Relaxed structures from a DFT study of In on P's site at the In core of the 30° Shockley partial in InP (F-43m)

They can include metastable forms and reference structures, such as a clean host or a free molecule. Learned potentials proposed many of the starting structures, and made any amorphous part.

The defect in the dipole's cell (In289P287, charge +3, net moment 1 μB), relaxed in r2SCAN:
576
Lattice="22.3452 -20.4671 0.9988 21.172 20.4671 -0.9253 0 0 16.707" pbc="T T T"
P 13.004 9.79 -0.414
In 15.426 10.641 -0.291
In 29.907 10.637 -0.325
P 15.455 13.221 -0.295
In 17.965 3.842 -0.15
P 17.892 6.396 -0.23
P 25.139 6.373 -0.181
In 20.309 7.231 -0.19
In 27.536 7.231 -0.23
P 20.282 9.787 -0.218
P 27.511 9.779 -0.246
In 22.695 10.63 -0.204
P 22.698 13.186 -0.175
In 17.892 14.046 -0.196
In 25.105 14.036 -0.201
P 22.804 2.966 -0.094
In 25.2 3.822 -0.109
P 17.959 16.611 -0.096
P 25.131 16.59 -0.123
In 20.394 17.476 -0.077
In 15.86 0.444 0.041
In 22.937 0.414 0.048
P 13.525 -0.48 0.143
P 18.289 -3.831 0.209
In 20.693 -2.983 0.177
In 27.97 -3.011 0.25
P 32.796 -3.864 0.335
In 13.548 -3.034 0.296
In 11.175 -6.567 0.488
In 32.879 -6.441 0.463
P 11.227 -4.054 0.495
In 35.225 -3.168 0.466
P 8.738 -7.292 0.625
In 6.35 -3.009 0.737
P 6.403 -0.447 0.871
In 4.074 0.468 0.988
P 42.961 -0.432 1.095
In 40.577 0.447 1.182
P 4.418 3.002 1.242
In 35.882 -0.614 1.3
In 6.871 3.829 1.305
P 6.928 6.386 1.421
In 35.96 3.875 1.521
P 9.982 -0.641 1.632
P 35.975 6.42 1.555
In 9.367 7.198 1.618
P 11.897 2.921 1.719
P 33.556 3.03 1.74
In 31.148 7.276 1.732
P 31.137 9.816 1.745
In 11.797 10.669 1.656
In 14.304 3.828 1.846
P 14.245 6.387 1.761
In 16.665 7.239 1.845
P 16.651 9.804 1.803
In 26.307 10.63 1.848
In 28.787 3.847 1.919
P 21.522 6.379 1.906
P 28.761 6.394 1.853
In 23.929 7.226 1.905
P 23.902 9.78 1.882
In 19.075 10.637 1.866
P 19.091 13.198 1.893
P 26.305 13.182 1.873
In 21.51 14.046 1.92
In 33.483 0.491 1.956
P 19.181 2.979 1.959
P 26.415 2.961 1.986
In 21.59 3.825 1.982
P 21.568 16.605 2.006
In 23.984 17.469 1.99
P 24.179 -0.446 2.136
In 12.249 0.41 2.146
In 19.345 0.43 2.145
In 26.57 0.412 2.123
In 21.961 -16.61 2.243
P 31.207 -0.462 2.179
P 16.948 -0.425 2.191
P 19.542 -17.464 2.298
P 22.012 -14.056 2.336
In 24.431 -13.212 2.341
In 21.986 -6.393 2.342
P 21.919 -3.839 2.269
In 17.098 -2.978 2.302
In 24.327 -3 2.282
In 17.212 -13.187 2.395
P 24.439 -10.654 2.374
P 17.198 -10.639 2.427
In 19.609 -9.79 2.376
In 26.859 -9.821 2.419
P 26.837 -7.26 2.39
P 19.576 -7.237 2.36
In 14.75 -6.401 2.449
P 29.205 -3.864 2.37
P 14.707 -3.847 2.41
In 31.616 -3 2.431
In 29.255 -6.428 2.464
In 9.964 -3.105 2.477
P 31.729 -10.688 2.559
In 12.375 -9.816 2.571
P 12.356 -7.271 2.611
P 34.15 -7.203 2.583
In 7.534 -6.439 2.719
In 36.561 -6.302 2.733
P 36.588 -3.625 2.741
P 7.562 -3.89 2.774
In 7.835 0.427 2.801
In 39.098 -2.944 2.974
P 2.988 -0.44 3.094
In 0.609 0.443 3.148
P 39.375 -0.401 3.277
In 37.065 0.669 3.428
P 8.145 2.927 3.377
P 37.16 3.164 3.641
In 10.601 3.723 3.747
P 10.591 6.31 3.727
In 34.785 7.271 3.663
In 32.336 3.94 3.814
P 32.367 6.465 3.815
In 13.004 7.216 3.829
P 13.005 9.799 3.762
In 29.926 10.654 3.841
P 15.428 13.278 3.839
P 17.886 6.384 3.943
In 27.545 7.245 3.941
P 27.524 9.794 3.927
In 15.416 10.683 3.856
P 15.528 2.973 3.971
P 29.994 3.002 4.023
In 17.95 3.824 4.029
P 25.149 6.379 3.993
In 20.304 7.227 3.986
P 20.286 9.786 3.956
In 22.7 10.635 3.971
P 22.716 13.194 3.997
In 17.876 14.063 3.968
In 25.126 14.052 3.974
P 25.195 16.612 4.05
P 22.812 2.969 4.079
In 25.205 3.827 4.066
P 17.933 16.626 4.056
In 20.373 17.468 4.099
P 20.584 -0.436 4.219
In 15.661 0.428 4.24
In 22.974 0.42 4.214
P 23.143 -17.469 4.331
In 25.568 -16.611 4.337
P 27.723 -0.465 4.266
In 30.058 0.468 4.254
In 18.416 -16.542 4.41
P 25.635 -14.055 4.433
In 20.832 -13.172 4.432
P 23.201 -7.235 4.44
P 18.313 -3.839 4.383
P 25.551 -3.849 4.39
In 20.712 -2.988 4.352
In 27.965 -3.017 4.436
P 13.224 -0.436 4.37
P 18.418 -14.003 4.481
In 28.061 -13.216 4.501
P 28.089 -10.652 4.517
P 20.82 -10.623 4.465
In 16.002 -9.794 4.527
In 23.236 -9.789 4.459
P 15.971 -7.247 4.52
In 18.373 -6.391 4.451
In 25.617 -6.407 4.468
In 13.475 -2.985 4.476
P 13.601 -10.661 4.623
In 30.515 -9.815 4.628
P 30.52 -7.235 4.568
P 32.964 -3.743 4.552
In 11.114 -6.358 4.672
In 32.935 -6.344 4.656
P 11.059 -3.77 4.687
P 8.736 -7.265 4.798
In 6.441 -3.002 4.903
In 35.413 -2.943 4.931
P 6.749 -0.443 4.993
In 4.309 0.427 5.129
P 42.924 -0.445 5.287
P 35.727 -0.39 5.403
In 40.565 0.46 5.371
P 4.457 2.981 5.407
In 6.896 3.813 5.461
P 6.939 6.377 5.584
In 35.986 3.999 5.748
P 35.977 6.516 5.772
In 9.37 7.198 5.785
In 11.792 10.665 5.832
In 33.558 0.705 5.914
P 11.848 2.887 5.925
P 33.569 3.186 5.928
P 14.232 6.366 5.939
In 31.142 7.287 5.916
P 31.135 9.824 5.918
In 14.277 3.798 6.032
P 28.754 6.407 6.032
In 16.652 7.236 6.007
P 16.638 9.808 5.951
In 19.066 10.636 6.033
In 26.307 10.624 6.022
P 19.087 13.198 6.049
P 19.188 2.978 6.129
In 28.777 3.866 6.103
P 21.525 6.378 6.079
In 23.932 7.225 6.078
P 23.902 9.777 6.056
P 26.301 13.174 6.053
In 21.51 14.044 6.086
In 23.992 17.476 6.144
P 26.407 2.969 6.167
In 21.594 3.825 6.155
P 21.576 16.602 6.165
P 16.969 -0.434 6.285
P 24.145 -0.446 6.334
P 31.381 -0.425 6.33
In 19.36 0.429 6.276
In 26.524 0.42 6.335
In 21.966 -16.596 6.432
P 19.55 -17.456 6.487
P 22.016 -14.043 6.514
In 24.432 -13.193 6.52
P 24.448 -10.637 6.55
P 19.577 -7.225 6.547
In 21.988 -6.388 6.526
P 14.707 -3.856 6.535
P 21.917 -3.835 6.457
P 29.24 -3.832 6.547
In 17.097 -2.985 6.457
In 24.324 -2.997 6.465
In 17.228 -13.152 6.586
P 17.206 -10.61 6.618
In 19.618 -9.775 6.561
In 26.87 -9.804 6.599
P 26.857 -7.241 6.566
In 14.756 -6.407 6.606
In 29.277 -6.404 6.641
In 31.664 -2.993 6.607
In 12.111 0.402 6.566
P 31.729 -10.69 6.734
In 12.376 -9.82 6.704
P 12.359 -7.277 6.698
P 34.157 -7.218 6.765
In 7.53 -6.455 6.906
In 9.931 -3.105 6.916
In 36.586 -6.382 6.955
P 7.533 -3.91 6.993
P 36.639 -3.805 7.023
In 39.095 -2.986 7.158
P 3.027 -0.431 7.184
In 7.697 0.443 7.225
In 0.643 0.442 7.272
P 39.293 -0.427 7.414
In 36.93 0.499 7.547
P 8.1 2.962 7.577
P 9.943 -0.633 7.741
P 37.12 3.035 7.786
In 10.568 3.739 7.942
P 10.579 6.319 7.905
In 34.763 7.335 7.874
P 13.006 9.787 7.935
In 32.323 3.962 8.041
P 32.358 6.489 8.003
In 12.998 7.21 8.005
In 15.431 10.633 8.042
In 29.91 10.638 8.019
P 15.463 13.204 8.035
P 15.557 2.977 8.142
P 17.892 6.396 8.106
In 27.536 7.237 8.128
P 20.282 9.787 8.124
P 27.512 9.783 8.107
In 22.696 10.628 8.144
In 17.893 14.041 8.143
In 25.107 14.032 8.148
P 29.988 3.011 8.193
In 17.965 3.842 8.195
In 25.197 3.828 8.25
P 25.139 6.378 8.174
In 20.309 7.231 8.158
P 22.7 13.183 8.17
P 17.97 16.605 8.224
P 25.135 16.586 8.226
P 22.802 2.971 8.261
In 20.402 17.471 8.268
P 20.529 -0.427 8.406
P 27.772 -0.449 8.416
In 15.863 0.444 8.392
In 22.927 0.42 8.403
In 30.128 0.478 8.387
P 23.162 -17.472 8.501
In 25.586 -16.612 8.497
In 20.691 -2.979 8.53
P 13.528 -0.481 8.495
In 18.367 -16.587 8.585
P 25.641 -14.056 8.6
In 20.819 -13.19 8.61
P 20.82 -10.637 8.642
In 23.235 -9.794 8.638
P 23.209 -7.238 8.616
In 18.36 -6.378 8.632
In 25.624 -6.403 8.643
P 18.288 -3.825 8.563
P 25.563 -3.843 8.564
In 13.549 -3.035 8.649
In 27.976 -3.003 8.61
P 18.404 -14.038 8.659
In 28.07 -13.228 8.668
P 28.091 -10.661 8.692
In 15.989 -9.772 8.712
P 15.952 -7.223 8.704
P 30.521 -7.24 8.746
P 32.966 -3.763 8.738
P 13.572 -10.594 8.816
In 30.515 -9.82 8.805
In 11.178 -6.569 8.841
In 32.939 -6.36 8.834
P 11.229 -4.056 8.848
P 8.74 -7.291 8.974
In 6.354 -3.013 9.087
In 35.413 -2.961 9.119
P 6.415 -0.452 9.22
In 4.091 0.469 9.335
P 42.958 -0.436 9.428
In 40.569 0.435 9.483
P 35.624 -0.409 9.567
P 4.423 3.002 9.597
In 6.874 3.827 9.658
P 6.927 6.384 9.775
In 35.964 3.936 9.895
P 35.979 6.467 9.928
P 9.985 -0.644 9.985
In 9.364 7.192 9.97
In 11.793 10.647 10.008
P 11.896 2.916 10.071
P 33.55 3.158 10.11
P 14.246 6.378 10.11
In 31.132 7.309 10.098
P 16.657 9.778 10.134
P 31.13 9.843 10.103
In 14.304 3.821 10.197
P 28.755 6.4 10.212
In 16.669 7.22 10.188
P 23.9 9.783 10.235
In 19.075 10.626 10.212
In 26.306 10.632 10.203
P 19.097 13.187 10.231
P 26.304 13.184 10.227
P 19.178 2.984 10.311
P 26.413 2.97 10.343
In 21.587 3.829 10.337
In 28.789 3.853 10.296
P 21.519 6.383 10.259
In 23.927 7.229 10.261
In 21.513 14.039 10.267
P 21.575 16.597 10.35
In 23.989 17.464 10.339
P 31.304 -0.453 10.488
P 16.947 -0.422 10.545
P 24.163 -0.443 10.491
In 12.251 0.406 10.498
In 19.343 0.435 10.5
In 26.548 0.421 10.484
In 33.54 0.68 10.538
P 19.546 -17.479 10.646
In 21.961 -16.611 10.597
P 21.914 -3.836 10.621
In 24.32 -2.996 10.631
P 22.013 -14.056 10.688
In 24.432 -13.21 10.694
P 24.444 -10.651 10.727
In 19.614 -9.783 10.731
P 26.849 -7.252 10.742
P 19.577 -7.232 10.714
In 21.987 -6.39 10.695
P 29.224 -3.846 10.722
In 17.098 -2.974 10.658
In 17.219 -13.168 10.757
P 17.203 -10.624 10.784
In 26.865 -9.815 10.771
In 14.75 -6.395 10.807
In 29.268 -6.414 10.814
P 14.707 -3.843 10.766
In 9.965 -3.107 10.83
In 31.644 -2.998 10.771
P 31.726 -10.697 10.913
In 12.372 -9.802 10.941
P 34.161 -7.237 10.941
P 12.355 -7.26 10.972
In 7.535 -6.442 11.072
In 36.598 -6.428 11.119
P 7.562 -3.892 11.127
P 36.673 -3.857 11.167
In 7.836 0.422 11.155
In 39.122 -3.021 11.32
P 3.002 -0.445 11.433
In 0.627 0.439 11.472
P 39.372 -0.466 11.551
In 37.013 0.418 11.61
P 8.142 2.921 11.73
P 37.125 2.973 11.928
In 34.782 7.277 12.041
In 10.598 3.713 12.1
P 10.586 6.297 12.079
P 13.005 9.768 12.112
In 32.341 4.003 12.207
P 32.351 6.517 12.18
In 13.001 7.194 12.182
In 15.436 10.595 12.216
In 29.92 10.66 12.205
P 15.474 13.156 12.196
P 15.526 2.973 12.326
P 17.883 6.383 12.3
P 25.146 6.382 12.349
In 20.301 7.228 12.341
In 27.542 7.248 12.302
P 20.281 9.786 12.311
P 27.52 9.797 12.285
In 22.696 10.636 12.326
In 17.893 14.018 12.322
In 25.124 14.052 12.329
P 22.809 2.972 12.434
P 30.016 2.983 12.369
In 17.948 3.824 12.385
In 25.202 3.83 12.424
P 22.712 13.195 12.353
P 17.96 16.579 12.407
P 25.191 16.613 12.406
In 20.386 17.452 12.447
P 27.731 -0.46 12.598
P 20.579 -0.434 12.575
In 15.661 0.428 12.596
In 22.968 0.422 12.572
In 30.091 0.425 12.572
P 23.144 -17.474 12.681
In 18.355 -16.607 12.742
In 25.568 -16.614 12.689
P 25.539 -3.854 12.735
P 18.312 -3.838 12.738
In 20.71 -2.986 12.707
P 13.224 -0.435 12.726
P 18.398 -14.054 12.828
P 25.632 -14.059 12.787
In 20.811 -13.2 12.782
P 20.81 -10.645 12.817
In 23.226 -9.802 12.811
P 23.196 -7.245 12.791
In 18.374 -6.39 12.806
In 25.611 -6.413 12.816
In 13.474 -2.984 12.832
In 27.946 -3.012 12.774
In 28.058 -13.221 12.854
P 28.084 -10.657 12.871
In 16.003 -9.79 12.886
P 15.972 -7.244 12.876
P 30.518 -7.244 12.918
P 32.972 -3.769 12.894
P 13.603 -10.655 12.989
In 30.511 -9.823 12.98
In 11.111 -6.353 13.032
In 32.937 -6.367 13.001
P 11.057 -3.766 13.044
P 8.732 -7.259 13.157
In 35.445 -3.03 13.24
In 6.439 -3.004 13.258
P 6.744 -0.445 13.348
In 4.301 0.422 13.483
P 42.952 -0.458 13.599
In 40.598 0.442 13.627
P 35.808 -0.497 13.69
In 33.57 0.65 13.73
P 4.451 2.975 13.761
In 6.891 3.805 13.814
P 6.933 6.367 13.937
In 35.986 3.888 14.044
P 35.988 6.428 14.109
In 9.364 7.183 14.137
P 33.575 3.114 14.246
In 11.786 10.633 14.178
P 11.845 2.885 14.281
P 14.231 6.36 14.297
In 31.136 7.293 14.29
P 16.643 9.788 14.335
P 31.131 9.83 14.284
In 14.275 3.794 14.389
In 28.79 3.849 14.438
P 21.522 6.38 14.435
P 28.754 6.397 14.385
In 16.654 7.221 14.377
In 23.929 7.226 14.434
P 23.898 9.779 14.412
In 19.068 10.628 14.397
In 26.303 10.626 14.379
P 19.091 13.191 14.422
P 26.296 13.176 14.41
In 21.51 14.044 14.446
P 19.185 2.98 14.487
P 26.413 2.965 14.518
In 21.592 3.826 14.511
P 21.573 16.604 14.529
In 23.988 17.478 14.502
P 16.968 -0.434 14.642
P 31.444 -0.416 14.634
In 19.359 0.43 14.635
P 24.154 -0.448 14.684
In 26.537 0.415 14.675
P 19.531 -17.478 14.818
In 21.946 -16.609 14.775
P 21.915 -3.841 14.809
In 17.097 -2.985 14.813
In 24.322 -3.001 14.815
P 22.004 -14.056 14.865
In 17.219 -13.183 14.93
In 24.421 -13.204 14.872
P 24.436 -10.648 14.902
In 19.612 -9.79 14.912
In 26.858 -9.816 14.949
P 26.841 -7.253 14.915
P 19.574 -7.237 14.899
In 21.984 -6.396 14.877
P 14.707 -3.856 14.891
P 29.202 -3.847 14.878
In 31.607 -2.98 14.889
In 12.107 0.401 14.92
P 17.202 -10.636 14.968
In 14.755 -6.408 14.962
In 29.259 -6.417 14.98
P 31.72 -10.708 15.085
In 12.373 -9.819 15.065
P 12.357 -7.276 15.056
P 34.147 -7.255 15.113
In 7.526 -6.454 15.265
In 36.602 -6.502 15.272
P 36.691 -3.948 15.286
In 9.927 -3.103 15.272
P 7.529 -3.909 15.351
In 39.125 -3.036 15.506
P 3.011 -0.429 15.539
In 0.62 0.437 15.622
In 7.689 0.442 15.581
P 39.5 -0.492 15.72
In 37.164 0.372 15.717
P 8.097 2.961 15.932
P 9.938 -0.632 16.096
P 37.112 2.926 16.117
In 34.772 7.29 16.201
In 10.566 3.739 16.297
P 10.578 6.319 16.26
P 32.37 6.436 16.347
In 32.356 3.895 16.366
In 12.997 7.211 16.362
P 15.556 2.978 16.499
P 29.997 2.999 16.537
In 30.155 0.465 16.685
P 23.146 -17.477 16.848
In 25.573 -16.622 16.849
P 27.791 -0.456 16.753
P 20.536 -0.431 16.759
In 18.345 -16.625 16.929
P 25.558 -3.85 16.916
P 18.393 -14.07 17.006
P 25.629 -14.067 16.952
In 20.808 -13.207 16.964
In 28.058 -13.245 17.021
P 20.812 -10.652 16.995
P 28.07 -10.682 17.045
In 23.226 -9.804 16.991
P 23.202 -7.247 16.969
In 18.359 -6.386 16.984
In 25.617 -6.41 16.995
In 15.987 -9.788 17.059
P 30.468 -7.287 17.093
P 15.951 -7.237 17.055
P 13.576 -10.631 17.159
In 30.493 -9.857 17.155
